Simulation summary

formula	system	functional	remark	result
gas-phase reaction NbCl4(OSiMe3) → NbCl4 + OSiMe3	-	CCSD(T)//PBE0-D3(BJ)	not checked against measurements	bond dissociation enthalpy at 298 K 403.3 kJ mol⁻¹
gas-phase reaction Pd(acac)2 → Pd(acac) + acac	acac: acetylacetonato	ωB97M(2)//PBE0-D3(BJ)	not checked against measurements	bond dissociation enthalpy at 298 K 358.1 kJ mol⁻¹
the gas-phase reaction Pd(CO)4 → Pd(CO)3 + CO	-	r2SCAN-D4//PBE0-D3(BJ)	not checked against measurements	bond dissociation enthalpy at 298 K 58.8 kJ mol⁻¹
gas-phase reaction Hf(MeCp)(NEtMe)3 → Hf(MeCp)(NEtMe)2 + NEtMe	-	PBE0-D3(BJ)	not checked against measurements	bond dissociation enthalpy at 298 K 357.8 kJ mol⁻¹; entropy change of the reaction at 298 K and 1 bar 219 J/(mol K)
gas-phase reaction Hf(NH2)(NMe2)3 → Hf(NMe2)3 + NH2	-	PBE0-D3(BJ)	not checked against measurements	bond dissociation enthalpy at 298 K 428.8 kJ mol⁻¹; entropy change of the reaction at 298 K and 1 bar 144 J/(mol K)
gas-phase reaction PMe2Ph → PMe2 + Ph	-	ωB97M(2)//PBE0-D3(BJ)	not checked against measurements	bond dissociation enthalpy at 298 K 360.9 kJ mol⁻¹
gas-phase reaction AlBr3(NH2Me) → AlBr3 + MeNH2	-	CCSD(T)//PBE0-D3(BJ)	-	bond dissociation enthalpy at 298 K 171.4 kJ mol⁻¹
the gas-phase reaction Ag(NMe2) → Ag + NMe2	-	CCSD(T)//PBE0-D3(BJ)	not checked against measurements	bond dissociation enthalpy at 298 K 125.2 kJ mol⁻¹
gas-phase reaction AsMe2(NEt2) → AsMe2 + NEt2	-	PBE0-D3(BJ)	not checked against measurements	bond dissociation enthalpy at 298 K 220.7 kJ mol⁻¹; entropy change of the reaction at 298 K and 1 bar 192 J/(mol K)
gas-phase reaction BEt → B + Et	-	ωB97M(2)//PBE0-D3(BJ)	not checked against measurements	bond dissociation enthalpy at 298 K 372.0 kJ mol⁻¹
gas-phase reaction SnCl2(NHMe2) → SnCl2 + HNMe2	-	PBE0-D3(BJ)	not checked against measurements	bond dissociation enthalpy at 298 K 111.8 kJ mol⁻¹; entropy change of the reaction at 298 K and 1 bar 164 J/(mol K)
the gas-phase reaction Cr(CO)5(OH2) → Cr(CO)5 + H2O	-	ωB97M-V//PBE0-D3(BJ)	this method missed its lab check; a structure keeps a stray imaginary mode	bond dissociation enthalpy at 298 K 70.4 kJ mol⁻¹; Gibbs free energy of reaction at 298 K and 1 bar 33 kJ mol⁻¹; Gibbs free energy of reaction at 500 K and 1 bar 7 kJ mol⁻¹; Gibbs free energy of reaction at 700 K and 1 bar -19 kJ mol⁻¹
gas-phase reaction ZnMe(vinyl) → ZnMe + vinyl	-	PBE0-D3(BJ)	not checked against measurements	bond dissociation enthalpy at 298 K 324.8 kJ mol⁻¹; entropy change of the reaction at 298 K and 1 bar 154 J/(mol K)
gas-phase reaction MoO(NH2)4 → MoO(NH2)3 + NH2	-	CCSD(T)//PBE0-D3(BJ)	not checked against measurements	bond dissociation enthalpy at 298 K 219.2 kJ mol⁻¹
gas-phase reaction SiH3(NEt2) → SiH3 + NEt2	-	ωB97M(2)//PBE0-D3(BJ)	not checked against measurements	bond dissociation enthalpy at 298 K 373.8 kJ mol⁻¹
the gas-phase reaction LaCp2(SH) → LaCp2 + SH	-	ωB97M(2)//PBE0-D3(BJ)	not checked against measurements	bond dissociation enthalpy at 298 K 395.7 kJ mol⁻¹
gas-phase reaction Cu(hfac)(CO) → Cu(hfac) + CO	hfac: hexafluoroacetylacetonato	ωB97M-V//PBE0-D3(BJ)	this method missed its lab check	bond dissociation enthalpy at 298 K 139.2 kJ mol⁻¹; Gibbs free energy of reaction at 298 K and 1 bar 95 kJ mol⁻¹; Gibbs free energy of reaction at 500 K and 1 bar 64 kJ mol⁻¹; Gibbs free energy of reaction at 700 K and 1 bar 33 kJ mol⁻¹
gas-phase reaction PH2Cl → PH2 + Cl	-	PBE0-D3(BJ)	-	bond dissociation enthalpy at 298 K 325.6 kJ mol⁻¹; entropy change of the reaction at 298 K and 1 bar 122 J/(mol K)
gas-phase reaction GaH2(SMe) → GaH2 + SMe	-	ωB97M-V//PBE0-D3(BJ)	not checked against measurements	bond dissociation enthalpy at 298 K 343.0 kJ mol⁻¹; Gibbs free energy of reaction at 298 K and 1 bar 298 kJ mol⁻¹; Gibbs free energy of reaction at 500 K and 1 bar 267 kJ mol⁻¹; Gibbs free energy of reaction at 700 K and 1 bar 236 kJ mol⁻¹
the gas-phase reaction MgCp(SMe) → MgCp + SMe	-	ωB97M-V//PBE0-D3(BJ) in PySCF	not checked against measurements	bond dissociation enthalpy at 298 K 324.6 kJ mol⁻¹
the gas-phase reaction SiI4 → SiI3 + I	-	CCSD(T)//PBE0-D3(BJ)	-	bond dissociation enthalpy at 298 K 269.9 kJ mol⁻¹
gas-phase reaction TaI → Ta + I	-	PBE0-D3(BJ)	spin-orbit coupling is treated only roughly; a ground state's spin is unsure	bond dissociation enthalpy at 298 K 264.3 kJ mol⁻¹; entropy change of the reaction at 298 K and 1 bar 90 J/(mol K)
gas-phase reaction BH3(AsH3) → BH3 + AsH3	-	ωB97M-V//PBE0-D3(BJ)	this method missed its lab check	bond dissociation enthalpy at 298 K 62.9 kJ mol⁻¹; Gibbs free energy of reaction at 298 K and 1 bar 22 kJ mol⁻¹; Gibbs free energy of reaction at 500 K and 1 bar -5 kJ mol⁻¹; Gibbs free energy of reaction at 700 K and 1 bar -31 kJ mol⁻¹
gas-phase reaction AlCl2(OSiH3) → AlCl2 + OSiH3	-	ωB97M-V//PBE0-D3(BJ)	not checked against measurements	bond dissociation enthalpy at 298 K 552.8 kJ mol⁻¹; Gibbs free energy of reaction at 298 K and 1 bar 507 kJ mol⁻¹; Gibbs free energy of reaction at 500 K and 1 bar 473 kJ mol⁻¹; Gibbs free energy of reaction at 700 K and 1 bar 440 kJ mol⁻¹
gas-phase reaction Hf(CF3)(NMe2)3 → Hf(NMe2)3 + CF3	-	PBE0-D3(BJ)	not checked against measurements	bond dissociation enthalpy at 298 K 337.5 kJ mol⁻¹; entropy change of the reaction at 298 K and 1 bar 183 J/(mol K)
the gas-phase reaction InMe(NMe2)2 → InMe(NMe2) + NMe2	-	r2SCAN-D4//PBE0-D3(BJ)	not checked against measurements	bond dissociation enthalpy at 298 K 210.6 kJ mol⁻¹
the gas-phase reaction W(CO)4 → W(CO)3 + CO	-	CCSD(T)//PBE0-D3(BJ)	-	bond dissociation enthalpy at 298 K 172.4 kJ mol⁻¹
the gas-phase reaction ZrH(NMe2)3 → ZrH(NMe2)2 + NMe2	-	ωB97M-V//PBE0-D3(BJ)	not checked against measurements	bond dissociation enthalpy at 298 K 384.3 kJ mol⁻¹; Gibbs free energy of reaction at 298 K and 1 bar 326 kJ mol⁻¹; Gibbs free energy of reaction at 500 K and 1 bar 286 kJ mol⁻¹; Gibbs free energy of reaction at 700 K and 1 bar 247 kJ mol⁻¹
gas-phase reaction Te(tBu)Cl → TeCl + tBu	-	PBE0-D3(BJ)	spin-orbit coupling is treated only roughly	bond dissociation enthalpy at 298 K 193.1 kJ mol⁻¹; entropy change of the reaction at 298 K and 1 bar 178 J/(mol K)
the gas-phase reaction SnH2(NHMe2) → SnH2 + HNMe2	-	ωB97M(2)//PBE0-D3(BJ)	not checked against measurements	bond dissociation enthalpy at 298 K 107.4 kJ mol⁻¹
gas-phase reaction Ti(NMe2)3(OCH2CF3) → Ti(NMe2)3 + OCH2CF3	-	CCSD(T)//PBE0-D3(BJ)	not checked against measurements	bond dissociation enthalpy at 298 K 478.2 kJ mol⁻¹
the gas-phase reaction TaCl(NMe2)4 → Ta(NMe2)4 + Cl	-	PBE0-D3(BJ)	-	bond dissociation enthalpy at 298 K 415.3 kJ mol⁻¹; entropy change of the reaction at 298 K and 1 bar 137 J/(mol K)